First-principles data

DFT-HSE06 run on wurtzite AlN, Hf–Ca complex (HfAl–CaAl), charge -1, spin 1/2, about C1 symmetry, nucleus: Al with 4 N at 1.81 to 1.90 Å, 3.29 Å from the atom with the most spin finished: quadrupole coupling eQVzz/h of ²⁷Al = -4.09 MHz, field-gradient asymmetry η = 0.70, net spin on the atom (in its Voronoi cell) = 0.008 electrons, net s spin on the atom (in its PAW sphere) = 0.004 electrons, net p spin on the atom (in its PAW sphere) = 0.003 electrons, net d spin on the atom (in its PAW sphere) = 0.001 electrons